Simulation summary

- HgZn₅Se₂Te₄ (P3m1, no. 156): HSE06 calculated bandgap 1.21 eV
- Ca-La-Pt compound CaLaPt₄ (F4̄3m, no. 216): r²SCAN+SOC near-Fermi-level density of states (DOS, window half-width ≈ 0.2 eV) 0.736 states/eV per atom